DD-r²SCAN gives Cl on C's site next to vanadium (V, which isn't a vacancy) on Si's site in 4H-SiC (P63mc) (on the quasi-cubic site of C and the quasi-cubic site of Si, net spin 2 μB at charge +2 and 3 μB at charge +1) (remark: the spin is unsure; such values missed their lab check) a free-to-bound emission linewidth at 0 K (hole capture in charge state +1) of 0.47 eV.